## ruthenium aluminum boride (Ru2AlB2) (Cmmm)
DFT-r2SCAN results
density: 7.93 g/cm³
energy above competing phases: 130 meV/atom
cohesive energy: 6.09 eV/atom
states at Fermi level: 0.32 per eV per atom

## ordered Mg0.5Zn0.5O (P2/m)
DFT-r2SCAN results
density: 4.87 g/cm³
energy above competing phases: 136 meV/atom
cohesive energy: 4.38 eV/atom

## In2VO5 (Pna21)
r2SCAN+U results
density: 6.39 g/cm³
energy above competing phases: 0 meV/atom
observed: In2VO5 (Pnma): density = 6.52 g/cm³ (single crystal, measured density)

## cesium aluminum titanium nitride (CsAl2Ti4N3) (P-3), without spin polarization
r2SCAN+rVV10 results
density: 3.28 g/cm³
cohesive energy: 5.49 eV/atom
states at Fermi level: 0.537 per eV per atom

## Sr8Ca8Y7Ru8O45(BO3) (P1)
DFT-r2SCAN results
density: 5.05 g/cm³
energy above competing phases: 48 meV/atom
cohesive energy: 5.82 eV/atom

## scandium nickel germanide (ScNiGe3) (Cmmm)
DFT-r2SCAN results
density: 6.34 g/cm³
energy above competing phases: 39 meV/atom
cohesive energy: 4.53 eV/atom
states at Fermi level: 0.27 per eV per atom

## Ba2TcO5 (Pnma)
DFT-r2SCAN results
density: 6.22 g/cm³
energy above competing phases: -13 meV/atom
cohesive energy: 5.53 eV/atom

## intermetallic NaNb8In (Pmma)
r2SCAN+rVV10 results
density: 7.54 g/cm³
energy above competing phases: 95 meV/atom
cohesive energy: 5.75 eV/atom
states at Fermi level: 1.15 per eV per atom

## lithium orthovanadate (I-42m)
r2SCAN+rVV10 results
density: 2.72 g/cm³
energy above competing phases: 17 meV/atom
cohesive energy: 5.21 eV/atom

## lithium manganese(III) oxide (I41/a)
r2SCAN+U results
density: 4.24 g/cm³
energy above competing phases: 37 meV/atom
observed: LiMnO2 (orthorhombic, Pmmn): density = 4.2 g/cm³

## barium zinc oxide (BaZn3O4) (R-3m)
r2SCAN+rVV10 results
density: 5.45 g/cm³
cohesive energy: 4.21 eV/atom

## MgIn2SiO4 (Cm)
DFT-r2SCAN results
density: 4.93 g/cm³
energy above competing phases: 181 meV/atom
cohesive energy: 4.94 eV/atom

## Rh7AsP3 (I4/mmm)
DFT-PBEsol results
density: 8.96 g/cm³
energy above competing phases: 45 meV/atom
states at Fermi level: 0.33 per eV per atom

## ilmenite-type ZnMnO3
r2SCAN+U results
density: 5.72 g/cm³
energy above competing phases: 8 meV/atom

## cobalt nickel silicide (CoNiSi) (Pnma)
DFT-r2SCAN results
density: 7.58 g/cm³
energy above competing phases: 6 meV/atom
cohesive energy: 5.08 eV/atom
states at Fermi level: 0.34 per eV per atom

## barium hafnium oxide (Ba2HfO4) (I4/mmm)
DFT-r2SCAN results
density: 7.34 g/cm³
energy above competing phases: -10 meV/atom
cohesive energy: 6.54 eV/atom